Q: What does OFR2 give for cubic FeCaSrBeO₆ (space group F4̄3m, cubic)?
A: The N(E) within ~0.2 eV of E_F is 0.315 states/eV per atom, the spin polarization P close to the Fermi level is -99.38 % and the largest local magnetic moment (spin contribution) is 2.198 μB.

Q: What does r²SCAN+D3(BJ) give for monoclinic SbPTe₃ (space group C2/m, monoclinic)?
A: The average distance from the P site to its 5 nearest neighbors is 2.860 angstrom.

Q: What does PBEsol+DMFT give for monoclinic Ni₄La₂Sb₂CN (space group C2/m, monoclinic)?
A: The largest long-lived d-shell local moment in the paramagnetic state is 0.101 μB, the max. instantaneous d moment is 1.038 μB and the effective mass enhancement is 1.294.

Task: estimate the TPSSh result for alpha-tungstia (space group P4/ncc, tetragonal) (under uniaxial strain of +1.5% in the [001] direction, other dimensions fixed) (remark: doubtful).
Answer: reflectivity at 589 nm 22.59 % and absorption index k at 589 nm 0.036

Q: What does PBEsol give for μ-Co₆Ta₇ ((0001) in-plane biaxial strain of -1%)?
A: The atomic volume is 13.7 Å^3/atom.

Q: What does TM give for trigonal BiCdKBr₆ (space group P312, trigonal)?
A: The effective mass of electrons is 0.84 m0.

Task: estimate the r²SCAN+D3(BJ) result for C4TeS5 (space group Pc) (at 2 GPa).
Answer: calculated minimum direct band gap 1.020 eV

Task: estimate the r2SCAN result for Ta5Al (space group C2/m) (at 6 GPa).
Answer: distance from aluminum to the furthest atom in its first coordination sphere 3.448 angstrom and volume change -2.995 %

Task: estimate the PBEsol+U+SOC result for CuAl3P2Te2 (space group P-4m2).
Answer: elastic-constant Debye temperature T_D 325.8 K

Task: estimate the TASK result for rhombohedral lithium metagallate (space group R3̄m, rhombohedral).
Answer: effective mass of electrons 0.41 m0

Q: What does PET-MAD-S 1.6 (machine-learned potential) give for tetragonal Co₂LaB₂ (space group I4/mmm, tetragonal) (ε_[001] = +1.5%, uniaxial)?
A: The ΔE vs. the undeformed cell is 1.678 meV/atom and the uniaxial normal stress (compression negative) is 2.781 GPa.

Q: What does SOGGA give for monoclinic HfAg₂Rb₂Te₄ (space group C2/m, monoclinic)?
A: The ΔH_f is -0.66 eV atom⁻¹.

Q: What does rVV10 give for NbW2Se2Te4 (space group P3m1) (remark: without LO-TO splitting)?
A: The highest-frequency Γ mode without LO–TO splitting is 269 cm-1.

Q: What does MACE-MPA-0+D3(BJ) (machine-learned potential) give for triclinic SnIn₂Si₃O₁₁ (space group P1, triclinic) (remark: without LO-TO splitting)?
A: The highest-frequency Γ mode without LO–TO splitting is 1093 cm-1.

Q: What does r²SCAN-L give for cubic InAuPdZr (space group F4̄3m, cubic) ((111) in-plane biaxial strain of -2%)?
A: The N(E) within ~0.2 eV of E_F is 0.445 states/eV per atom, the Fermi-surface average of v_F is 5.709 10⁵ m/s, the ΔE vs. the undeformed cell is 12.03 meV/atom and the mean in-plane normal stress in the tension-positive convention is -4.817 GPa.

Task: estimate the r²SCAN-L result for LiCoFeO3 (space group C2).
Answer: largest local magnetic moment (spin contribution) 3.844 μB

Q: What does PBEsol give for tetragonal Gd₃Se₂F₄ (space group I4/mmm, tetragonal)?
A: The atomic volume is 17.1 Å^3/atom.

Q: What does r2SCAN give for InGaNAs (space group Cm)?
A: The atomic volume is 18.8 Å^3/atom.

Q: What does PBEsol give for In4AlN2Sb3 (space group Imm2)?
A: The atomic volume is 24.2 Å^3/atom.

Q: What does PBEsol give for RaPtCl6 (space group R-3m) (remark: doubtful)?
A: The effective mass of electrons is 0.54 m0.

Task: estimate the EAM (force field) result for tetragonal CuAlCo₅ (space group I4mm, tetragonal) (remark: doubtful: it relaxed to a cell whose proportions differ from the given one's by over 8%; without LO-TO splitting).
Answer: highest-frequency Γ mode without LO–TO splitting 304 cm-1

Q: What does HSE06 give for PdCu (space group Pmmn)?
A: The N(E) within ~0.2 eV of E_F is 0.241 states/eV per atom, the Fermi-surface average of v_F is 8.698 10⁵ m/s, the G_VRH is 46.98 GPa, the VRH Young's modulus is 127.5 GPa, the isotropic Poisson ratio (VRH) is 0.357 and the polycrystalline longitudinal sound velocity is 4.518 km s⁻¹.

Task: estimate the PET-MAD-S 1.6 (machine-learned potential) result for orthorhombic SnPb₃Se₃Te (space group Amm2, orthorhombic).
Answer: ΔH_f -0.57 eV atom⁻¹

Task: estimate the WC result for MnNi6In (space group P4/mmm).
Answer: N(E) within ~0.2 eV of E_F 1.136 states/eV per atom, spin polarization P close to the Fermi level -0.84 % and largest local magnetic moment (spin contribution) 2.847 μB

Q: What does LAK give for TiPtRu2Si4 (space group Pm)?
A: The N(E) within ~0.2 eV of E_F is 0.169 states/eV per atom.

Task: estimate the WC result for tetragonal BiAuCa (space group P4/nmm, tetragonal).
Answer: calculated electronic band gap 0.00 eV

Task: estimate the HSE06 result for tetragonal Bi₂Ca₅O₂ (space group P4/mmm, tetragonal) (biaxially strained by +3.6% in the (001) plane, cell otherwise fixed).
Answer: calculated minimum direct band gap 1.606 eV, median optical transition energy 4.428 eV, ΔE vs. the undeformed cell 24.17 meV/atom and mean in-plane normal stress in the tension-positive convention 4.219 GPa

Q: What does PET-OMat-S (machine-learned potential) give for NbCrTi4Si2C8 (space group Pm)?
A: The ΔH_f is -0.01 eV atom⁻¹.

Q: What does BEEF-vdW give for monoclinic Cu₂KRb₃Sb₂ (space group Pm, monoclinic)?
A: The atomic volume is 37.7 Å^3/atom.

Q: What does PBEsol give for tetragonal AuAg₃Ti₄Zr₄ (space group I4mm, tetragonal)?
A: The atomic volume is 18.5 Å^3/atom.

Task: estimate the PET-OMat-S (machine-learned potential) result for rhombohedral Fe₈VHf₃ (space group R3m, rhombohedral).
Answer: frequency of the lowest Γ-point optical mode (negative values denote imaginary frequencies) 75.06 cm-1

Q: What does PBEsol give for BiSF (space group P4/nmm) (on the lattice of YSF)?
A: The G_VRH is 59.64 GPa, the VRH Young's modulus is 159.6 GPa, the elastic stiffness c11 is 229.7 GPa, the elastic stiffness c12 is 133.6 GPa and the elastic stiffness c13 is 126.9 GPa.